## triclinic C26H22Cl2IrN6 (space group P-1)
HSE results
calculated band gap: 1.00 eV

## monoclinic Ce2NpTaN6 (space group P21/c)
HSE results
calculated band gap: 0.61 eV